Task: estimate the HSE06 result for MnSrAsF (P4/nmm).
Answer: birefringence at 193 nm on HSE06's bands 0.402 and refractive index at 193 nm on HSE06's bands 1.95

Task: estimate the HSE06 result for NaTl2MoF6 (Fm-3m).
Answer: birefringence at 193 nm on HSE06's bands 0.000 and refractive index at 193 nm on HSE06's bands 2.25

Q: What does HSE06 give for orthorhombic CrVO4 (Cmcm)?
A: The birefringence at 193 nm on HSE06's bands is 0.250 and the refractive index at 193 nm on HSE06's bands is 2.50.

Q: What does HSE06 give for GdCsSe4 (P4/nbm)?
A: The birefringence at 193 nm on HSE06's bands is 0.551 and the refractive index at 193 nm on HSE06's bands is 2.09.

Task: estimate the HSE06 result for cubic spinel Cr2CdO4.
Answer: birefringence at 193 nm on HSE06's bands 0.000 and refractive index at 193 nm on HSE06's bands 2.52

Task: estimate the HSE06 result for V2Al4O9 (P-3c1).
Answer: birefringence at 193 nm on HSE06's bands 0.126 and refractive index at 193 nm on HSE06's bands 2.14

Task: estimate the HSE06 result for MnRb2F5 (P4/mmm).
Answer: birefringence at 193 nm on HSE06's bands 0.095 and refractive index at 193 nm on HSE06's bands 1.69

Q: What does HSE06 give for delafossite CuInO2 (R-3m)?
A: The birefringence at 193 nm on HSE06's bands is 0.534 and the refractive index at 193 nm on HSE06's bands is 1.86.

Q: What does HSE06 give for Ba2SrTeO6 (R-3)?
A: The birefringence at 193 nm on HSE06's bands is 0.037 and the refractive index at 193 nm on HSE06's bands is 2.33.